Calculated properties

1. loss of the hmds ligand from gas-phase AsH2(hmds) to give AsH2, hmds: bis(trimethylsilyl)amido: r²SCAN-D4//ωB97X-D3(BJ) (remark: not checked against measurements) bond dissociation energy (BDE) at 0 K 2.64 eV
2. gaseous AlHI2, name: hydridodiiodoaluminium: binary-encounter-Bethe (BEB) theory on G0W0 levels//ωB97X-D3(BJ) (remark: not checked against measurements) electron-impact TICS at 10 eV 0.00663 Å², electron-impact TICS at 12 eV 1.36 Å², electron-impact TICS at 15 eV 4.30 Å², electron-impact TICS at 20 eV 8.20 Å², electron-impact TICS at 30 eV 12.4 Å², electron-impact TICS at 50 eV 14.5 Å²
3. trigonal lithium niobate, gold on the niobium site: r²SCAN with HSE06 band edges (remark: a further charge may be stable) most positive thermodynamically stable charge state 0.00 e, lowest thermodynamically stable charge state -4 e
4. H_i near the a-La2O3/a-HfO2 interface, amorphous HfO2 layer, 5.2 Å away from interface 1, bonded to 1 oxygen when the charge is +1 and to 3 hafnium when it is -1: HSE06 (remark: one site in one model; one charge is only metastable; the H stays a proton, with its electrons on the stack's own atoms; this method missed its lab check; includes rebonding) unrelaxed trap level (0 → +1, initial-state geometry) above the valence band top of amorphous La2O3 3.10 eV, Franck-Condon shift in the final state of the 0 → +1 charge transition 1.67 eV, ΔQ (+1/0) 16.2 amu^½ Å
5. reactant-side complex (gas-phase protolysis, Mo(CH3O)2Cl3 + CH3OH → Mo(CH3O)3Cl2 + HCl), S = 1/2: PBE0-D3(BJ)//ωB97X-D3(BJ) (remark: not checked against measurements) H_rel (298 K, separated reactants as zero) -79.9 kJ/mol
6. diniobium nitride (Nb2N) (P-31m, #162), diffusion of interstitial chlorine, Cl on the N site with that atom kicked out in the ground state, at the highest saddle point for 3D diffusion, where Cl has 5 Nb and 3 N neighbors: r2SCAN Bader charge on Cl -0.78 e, Cl Bader volume 13.9 Å3
7. zinc sulfide (ZnS) (F-43m, #216), tensile axis ∥ [111], all other σij = 0: RPBE true stress σ at a tensile strain of 1% 1.05 GPa, true stress σ at a tensile strain of 2.5% 2.59 GPa, true stress σ at a tensile strain of 5% 4.99 GPa, true stress σ at a tensile strain of 7.5% 7.04 GPa, true stress σ at a tensile strain of 10% 8.44 GPa, true stress σ at a tensile strain of 11.2% 8.62 GPa
8. Ru diffusion along the Rh(111)/N-terminated TiN(111) coincidence interface, near-coincidence 16:13 cell, rotated through 13.9°, TiN layer under -0.4% and -0.4% in-plane strain: PBEsol (remark: the same calculation in r2SCAN missed its lab check; an idealized interface) Em(Ru_Rh–V_Rh) along [-101] 1.76 eV, Em(Ru_Rh–V_Rh) along [1-21] 1.76 eV
9. vacant Ga site near the interface of Al2O3 on a GaAs(001) substrate with Ga termination, IF 1, upper cation-terminated (001) GaAs face against Al2O3, depth 0.8 Å in GaAs, NN: 2 As, 2 O: HSE06 (remark: one site in one model) total spin magnetic moment (q = 0) 1 Bohr magnetons, minimum cross-vacancy O-As distance, q = 0 1.80 angstrom, maximum Hirshfeld spin moment on a single atom (As), charge state 0 0.58 Bohr magnetons
10. nitrogen on the oxygen site near the interface of a-Al2O3 on a-In3GaZn2O8, d = 2.4 Å from interface 1 into a-In3GaZn2O8, first shell 2 Ga / 1 Zn: HISS (remark: one site in one model; a metastable level in HSE06; the glass itself may hold the carrier; includes a wider rearrangement of the stack; not converged with the cell's size; its depth differs with its charge; the same calculation in HSE06 missed its lab check) thermodynamic transition level ε(+5/+4) relative to the valence band maximum of amorphous In3GaZn2O8 2.47 eV
11. Zn4SeS3 (P-43m, #215), interstitial silicon atom, ordered structure, atoms exchanged with the bulk elements: r²SCAN with HSE06 band edges (remark: a lower state may be missing; not checked against measurements) defect formation energy at mid-gap 4.27 eV, stable charge state q at midgap EF 0.00 e
12. amorphous indium zinc oxide with an atomic In:Zn ratio of 2:1, O atom (bonded to 3 In and 1 Zn; 3.12 Å from the defect) at an O vacancy (charge 0; the missing O was bonded to 3 In; nearest metals In at 1.9 Å, In at 2.0 Å, In at 2.5 Å, Zn at 3.0 Å and Zn at 3.1 Å): r2SCAN (remark: not checked against measurements; a learned potential made the glass; with the core hole its sign may differ) initial-state ΔBE(O 1s) vs. the O mean in the defect-free film -0.02 eV, initial-state ΔBE(O 1s) vs. the same atom without the defect 0.27 eV
13. clean Ta(110) surface, C atom (in CH3; bonded to 3 H, and to 3 Ta of the surface) of reacted Pt(MeCp)Me3 (split into C8H13Pt (on Ta) and CH3 (on Ta)), areal coverage of 0.81 per square nanometer: RPBE ΔSCF on r²SCAN+rVV10 geometries (remark: its lab check passed, but had no case like this; other products may be lower) C 1s binding energy (referenced to the Fermi level, calibrated to one measured line) 284.04 eV
14. a-Al2O3 (7.2 OH/nm²), C atom (bonded to 3 H and C; one of 4 alike) of intact adsorbed Hf(OEt)4, areal coverage of 0.45 per square nanometer: r²SCAN ΔSCF on r²SCAN+rVV10 geometries (remark: not checked against measurements; one small patch, and a learned potential made the glass; the surface is metastable, as it has a lower form; a bond of the surface opens) core-level C 1s binding-energy shift (relative to C bonded to 3 H and C in gaseous Hf(OEt)4) -0.66 eV, initial-state part of the C 1s shift (relative to C bonded to 3 H and C in gaseous Hf(OEt)4) -0.12 eV, final-state (screening) part of the C 1s shift (relative to C bonded to 3 H and C in gaseous Hf(OEt)4) -0.54 eV
15. bare monoclinic-phase HfO2(-111), reaction SiH4 → SiH3* + H* (dissociative adsorption), 1.31 nm² supercell: r²SCAN+rVV10 Δμ⊥ of the cell (outward), products adsorbed relative to the surface before the step -0.09 e Å
16. intermediate in the aqueous oxidation of the Si-C bond of Si(OH)2F-CH2SiH3 (a cluster model of SiC or SiCO) by H2SO5, 3 further explicit waters, etchant at 1 mol/L, its parts already together, multistep oxidation; at this point: adduct: ωB97M-V/SMD//B3LYP-D4 Wiberg index of the scissile Si–C bond to the leaving group 0.74, IAO net charge q(Si) of the central atom 1.83 e, q_IAO(leaving C) -1.12 e
17. bare tetragonal SrTiO3(001), TiO2-ended, ordered monolayer of the thiol C18H38S (R-SH → RS* + H*, R = octadecyl, H* on a surface anion), 4.95 molecules per nm², 3 per cell: BEEF-vdW on rev-vdW-DF2 geometries (remark: this kind of calculation missed its lab check; such changes were mostly too negative; protons moved, so the layer isn't quite the equation's product) coating-induced vacuum level shift without band bending -0.22 eV
18. gallium antimonide (GaSb), lead on the gallium site: r²SCAN+rVV10 shortest Pb–Sb separation, defect charge 0 2.90 angstrom, Pb off-site displacement, q = 0 0.47 angstrom
19. product-side complex in the gas-phase protolytic ligand exchange WOF4 + HBr → WOBrF3 + HF, total electron spin 0: ωB97M-V//ωB97X-D3(BJ) (remark: not checked against measurements) H_rel (298 K, separated reactants as zero) -4.9 kJ/mol
20. nitrided SiO2 layer on (001)-oriented Si, Si atom (bonded to 2 N at 1.73 to 1.75 Å and 2 Si at 2.34 to 2.36 Å; bonded to the added N; 1.2 Å into the Si from the interface) at a regular Si-Si bond with added NH (charge 0; 0.8 Å into the Si from the interface) in a stack: PBEsol ΔSCF on HSE06 geometries (remark: atoms' shifts narrowly missed their lab check; one small model of the interface; the frozen core made Si's shifts 12% too large in test molecules) Si 2p binding energy minus its mean over interior atoms of the silicon without the defect 0.97 eV, initial-state part of ΔEB(Si 2p) w.r.t. the mean EB of interior sites in the Si with the defect absent 0.47 eV, Si 2p BE shift due to core-hole screening, relative to the mean line inside the Si in the absence of the defect 0.50 eV
21. Ru2Al3 (I4/mmm, #139), free-standing 0.87 nm thick (110) film, thickness of 4 atomic planes: RPBE on rescaled r²SCAN geometries electronic density of states at the Fermi energy, N(EF) 0.463 states/(eV atom)
22. bare Ge(100) p(2×2) surface with tilted dimers, Zr atom (bonded to 3 N and 5 C) of intact adsorbed ZrCp(NMe2)3, areal coverage of 0.78 per square nanometer: r²SCAN on r²SCAN+rVV10 geometries ground-state QTAIM charge of Zr 2.23 e
23. amorphous indium gallium oxide with an atomic In:Ga ratio of 3:1, In atom (with a share of the trapped electrons; neighbours O at 2.06, 2.08, 2.20 and 2.24 Å; nearest metal In at 3.01 Å; 1.96 Å from the defect) at an O vacancy (charge 0; the missing O was bonded to 3 In and 1 Ga; nearest metals In at 1.7 Å, In at 2.0 Å, Ga at 2.4 Å, In at 2.7 Å and In at 3.6 Å): r2SCAN (remark: not checked against measurements; a learned potential made the glass; with the core hole its sign may differ) initial-state ΔBE(In 1s) vs. the In mean in the defect-free film 0.08 eV, initial-state ΔBE(In 1s) vs. the same atom without the defect 0.35 eV
24. Re adatom on a free-standing 1T-TiS2 monolayer with a nearest-neighbour S divacancy across the layer, one vacancy in the top and one in the bottom face, adatom at its binding site: r²SCAN+rVV10 Bader charge on the Re atom 0.27 e, Hirshfeld spin moment of Re 0.14 Bohr magnetons, total spin moment of the cell 3 Bohr magnetons, d_min(Re–S) 2.32 angstrom, d_min(Re–Ti) 2.34 angstrom